## amorphous In-Zn mixed oxide with a molar In-to-Zn ratio of 1:3, O atom (bonded to 1 In and 3 Zn; 2.95 Å from the defect) at two interstitial H from a split H2 (charge 0; as one H on metal and a hydroxyl; the metals nearest to either H are Zn at 1.6 Å, Zn at 1.7 Å, Zn at 2.5 Å, Zn at 2.5 Å and In at 2.7 Å)
LAK on r2SCAN geometries results
remark: such values missed their lab check; a learned potential made the glass; includes a lasting rearrangement of the glass
¹⁷O NMR quadrupolar coupling parameter C_Q: 2.65 MHz

## InF$_{3}$(01$\bar{1}$2) slab, ligand transfer F* + GeCl4 → Cl* + GeFCl3, which hands Cl to a top In atom (originally bonded to 6 F), 1.17 nm² cell
RPBE//r2SCAN+rVV10 results
remark: r2SCAN+rVV10 missed its lab check on barriers; a more strongly bound state lies off this path
overall barrier height with desorption, max(E$_{j}$ − E$_{i}$) for state j after state i: 0.87 eV

## TiN (space group Fm-3m), ordered alloy with Hf on 1 of 8 Ti sites, neutral Ti7HfN8 cell of symmetry Fm-3m, in tension along [100], other stresses relaxed
r2SCAN results
strain energy at 1% tensile strain: 1.7 meV atom⁻¹
strain energy at 2.5% tensile strain: 9.6 meV atom⁻¹
strain energy at 5% tensile strain: 34.8 meV atom⁻¹
strain energy at 7.5% tensile strain: 71.4 meV atom⁻¹
strain energy at 10% tensile strain: 115.5 meV atom⁻¹
strain energy at 12.5% tensile strain: 163.3 meV atom⁻¹

## gaseous LaCl2(OEt), name: dichloro(ethoxo)lanthanum
ωB97M-V//ωB97X-D3(BJ) results
remark: not checked against measurements
vertical ionization energy: 10.07 eV
first adiabatic ionization energy: 9.19 eV
electron affinity at the fixed neutral geometry: 0.82 eV
adiabatic electron affinity (EA_a): 0.92 eV
anion vertical detachment energy: 1.06 eV

## α-cristobalite SiO$_{2}$(101) surface with 4.9 single silanol groups per nm², band of the O-H stretch of weakly hydrogen-bonded OH bonded to Hf and Si (mixed with the O-H stretch of hydrogen-bonded OH bonded to Si; one mode per cell) at the reacting site after the step O-HfCl3* + HCOOH → O-HfCl2(O2CH)* + HCl (earlier: HfCl4 binds at O-H and loses Cl as HCl), 1.6 nm² cell
r2SCAN+rVV10 results
remark: such values missed their lab check in r2SCAN+rVV10; the product may have lower forms
ν̃_harm: 3613 cm⁻¹
harmonic freq. (deuterated, H → D): 2632 cm⁻¹

## O diffusion into the Al-terminated γ-TiAl(110) surface, indices of the four-atom cell, the most weakly bound atom of an adsorbed layer of 10.2 O atoms/nm² (7 per cell), with the others left on the surface, from its most stable site up to 2.15 Å deep to that 2.15 to 5 Å deep
r2SCAN+rVV10 + harmonic transition-state theory on rescaled rev-vdW-DF2 geometries and vibrations results
remark: not checked against measurements; the slab may have a lower magnetic state; metastable, as a structure with another adatom moved lies lower
log₁₀(k/s⁻¹) at 200 °C: -2.1
log₁₀(k/s⁻¹) at 300 °C: 0.5
log₁₀(k/s⁻¹) at 400 °C: 2.3

## interstitial Fe solute atom in organically modified silicate glass (SiCOH) with two methyl groups to every three Si, charge -1, mean over cells' lowest sites
r2SCAN results
remark: this method missed its lab check; the glass is a bond-switching model
shortest Fe–X distance (X = any atom): 1.74 Å

## gaseous Zr(SiMe3)(OMe)3, name: trimethoxo(trimethylsilyl)zirconium
B2GP-PLYP-D3(BJ)//ωB97X-D3(BJ) results
remark: not checked against measurements; the ion is at best metastable
anion vertical detachment energy: 0.72 eV

## Cl-terminated Si(110), neutral S atom on Si's site, 1.25 nm² cell
r2SCAN+rVV10 results
remark: this method missed its lab check; includes a rearrangement of the surface; includes the strain of a crowded layer; other bonds change too; the dopant has lost some of that site's bonds
ΔE$_{seg}$(L6→L1, the top layer), negative for favourable segregation: -0.53 eV

## amorphous In-Ga-Zn oxide (In:Ga:Zn = 1:3:2), In atom (with a share of the trapped electrons; neighbours O at 2.11, 2.22, 2.35, 2.45 and 2.49 Å; nearest metal In at 2.74 Å; 5.95 Å from the defect) at interstitial H (charge -1; as a hydroxyl; nearest metals Ga at 2.3 Å, Zn at 2.5 Å, Zn at 3.0 Å, In at 3.2 Å and Zn at 3.4 Å)
HSE06 ΔSCF on r2SCAN geometries results
remark: not checked against measurements; a learned potential made the glass; metals trap two of the electrons, and in HSE06 such forms are almost never as stable as charge +1; without the cell's charged background, about 0.2 eV higher per unit of positive charge
E$_{B}$(In 3d) − ⟨E$_{B}$(In 3d, defect-free film)⟩: -0.86 eV

## 4H-SiC (space group No. 186), Mg$_{Si}$–B$_{Si}$ center, 4H polytype, charge 0, C1 symmetry, local vibrational mode: the 3rd highest of 3, mostly of atoms other than the defect's B, in a phonon gap
HSE06 at r2SCAN's lattice results
remark: its lab check passed, but had no case like this; the ground state's spin is unsure
ν$_{harm}$: 673 cm⁻¹

## amorphous In-Zn oxide (In:Zn = 1:5), O atom (bonded to 2 In and 1 Zn; 3.92 Å from the defect) at interstitial H (charge -1; as a hydroxyl; nearest metals Zn at 2.4 Å, Zn at 2.5 Å, Zn at 2.7 Å, Zn at 2.8 Å and Zn at 2.8 Å)
LAK on r2SCAN geometries results
remark: such values missed their lab check; a learned potential made the glass; it may ionize in a larger cell; metals trap two of the electrons, and in HSE06 such forms are almost never as stable as charge +1
¹⁷O NMR quadrupolar coupling parameter C_Q: 4.87 MHz